Computed values

1. amorphous In-Ga-Zn oxide (In:Ga:Zn = 4:2:3), In atom (bonded to 5 O at 2.09 to 2.18 Å), defect-free, quenched sample 1: r2SCAN (remark: such values missed their lab check, which had only other elements; a learned potential made the glass) ¹¹⁵In quadrupole coupling C_Q (eQV_zz/h) 202 MHz, electric field gradient asymmetry parameter 0.17
2. AuTl<sub>2</sub> [I4/mcm], r2SCAN structure: LAK a-axis ρ₀λ figure of merit in the constant-mean-free-path approximation 16.7 ×10⁻¹⁶ Ω m², resistivity–mean free path product for transport along c, constant-λ approximation 20.9 ×10⁻¹⁶ Ω m², ρ·λ (constant-MFP model, with ρ taken as 3/Tr σ) 17.9 ×10⁻¹⁶ Ω m²
3. gas-phase dissociative electron attachment e⁻ + Hf(MeCp)2Me(OMe) → Hf(MeCp)2(OMe) + CH3⁻: B2GP-PLYP-D3(BJ)//ωB97X-D3(BJ) (remark: not checked against measurements) 0 K thermochemical limit for the reaction 2.86 eV
4. substitutional F at the O site in low-density amorphous InGaZnO<sub>4</sub> (ρ = 5.24 g/cm³), mean over sites, Fermi level at the conduction band minimum, against ½F2 and ½O2: HSE06 (remark: a learned potential made the glass; not checked against measurements) formation energy at charge +1 -0.65 eV
5. c-silicon, P<sub>Si</sub>, with the pure elements as reservoirs: HSE06 (remark: not checked against measurements) defect formation energy E^f for a mid-gap Fermi level -0.07 eV, most stable charge state with the Fermi level at midgap 1 e, formation energy in the +1 charge state with the Fermi level at the valence band maximum -0.64 eV
6. surface reaction CH<sub>3</sub>NH<sub>2</sub>_ads → CH<sub>3</sub>NH_ads + H_ads on NiAl(110), Al/Ni termination: rev-vdW-DF2 (remark: this method missed its lab check) forward barrier E<sub>a</sub>,fwd, referenced to the adsorbed reactant 1.11 eV, apparent activation barrier, referenced to the gas-phase reactant 0.03 eV
7. monoclinic hafnium oxide [P2<sub>1</sub>/c], C<sub>O</sub>, on the 4e site with 3 Hf + 1 O neighbours at a mean 2.19 Å: r2SCAN (remark: this charge state isn't settled) Q<sub>Bader</sub>(C), q = +4 1.07 e, Q<sub>Bader</sub>(C), q = +3 0.48 e, Q<sub>Bader</sub>(C), q = +1 -0.53 e, Q<sub>Bader</sub>(C), q = 0 -1.13 e, Q<sub>Bader</sub>(C), q = -1 -1.50 e, Q<sub>Bader</sub>(C), q = -2 -1.82 e
8. bare Cu2O(111), ordered monolayer of the phosphonic acid C6H6F9O3P (R-PO(OH)2 → RPO3H* + H*, R = 1H,1H,2H,2H-perfluorohexyl, H* on a surface anion), 1.61 molecules per nm², 1 per cell: rev-vdW-DF2 (remark: this kind of calculation missed its lab check; such changes were mostly too negative; a non-stoichiometric surface may be more stable; protons moved, so the layer isn't quite the equation's product; includes a rearrangement of the surface) ΔWF upon coating (vacuum-level offset, band bending not included) -0.89 eV
9. thermal ALD of Rh on Rh(111) using sequential pulses of Rh(hfac)(CO)<sub>2</sub>, O<sub>2</sub> and CH<sub>3</sub>OH, doses: 10 Pa for 2 s then 100 Pa for 10 s then 100 Pa for 10 s, with 5 s purges, hfac: hexafluoroacetylacetonate: a mean-field microkinetic model on RPBE//rev-vdW-DF2 (worse than guessing on published processes) (remark: this model missed its lab check; the model has no sink for the precursor's carbon, so any that stays limits growth; no growth of Rh, with solid RhO2 favoured; that may be false, as this functional puts deposition too far uphill) net growth per cycle (GPC) of Rh at 200 °C 0.00 atoms/nm², net growth per cycle (GPC) of Rh at 300 °C 0.00 atoms/nm²
10. Cu(111) (clean surface), reaction PhCOOH → C7H5O2* + H* (by O-H scission; PhCOOH = benzoic acid), 0.88 nm² cell: RPBE//r2SCAN+rVV10 (remark: r2SCAN+rVV10 missed its lab check on barriers) energy barrier with respect to the adsorbed state 1.04 eV, E<sub>TS</sub> − E(separated reactants) 1.77 eV
11. gas-phase dissociative ionization e⁻ + MoO2Cl2(NMe3) → MoO2Cl(NMe3) + Cl⁺ + 2 e⁻: ωB97M-V//ωB97X-D3(BJ) (remark: not checked against measurements) 0 K thermochemical limit for the reaction 16.15 eV
12. wurtzite AlN [P63mc], Be on Al's site next to a vacancy of Al, net spin 1 μB at charge +1 and 0 μB at charge 0, in a metastable form at charge +1: HSE06 (remark: the same atoms are lower as another defect; may be a broken-symmetry spin state; the spin is unsure; such energies were too low in their lab check) vertical emission energy for radiative capture of an electron by the defect in charge state +1 4.04 eV, vertical photoionization energy for hole emission from charge state +1 1.55 eV